Calculations on vanadium replacing Si neighboring a C vacancy in 4H-SiC (4H polytype, charge -2, spin 1/2, on the hexagonal site of C and the quasi-cubic site of Si, about Cs symmetry, nucleus: C with 3 Si at 1.84 to 1.85 Å and 1 V at 2.12 Å, 2.12 Å from the atom with the most spin, mean of 2 alike) with HSE06 yield a ¹³C hyperfine A-tensor eigenvalue closest to zero of -9.89 MHz, a principal ¹³C hyperfine coupling constant of intermediate magnitude of -12.3 MHz, a largest-magnitude principal value of the ¹³C hyperfine tensor of -14.3 MHz and a core-polarization correction to the ¹³C Fermi-contact hyperfine coupling of 1.12 MHz.